Calculations on interstitial H (H_{i}) in boron nitride (BN) [F-43m] (charge -1) with r2SCAN meta-GGA yield a d(H–B) to the closest B atom of 1.18 Å, a radial force constant of the shortest H–B pair of 12.9 eV/Å², a hydrogen–boron separation for the 2nd through 4th closest neighboring boron atoms of 1.57 Å, a radial force constant kr between H and each of the 2nd to 4th closest neighbouring B atoms of -0.9 eV/Å², a H-N bond length (3 nearest N atoms) of 1.87 Å and a H–N stretching force constant for the 3 nearest N neighbors of 7.6 eV/Å².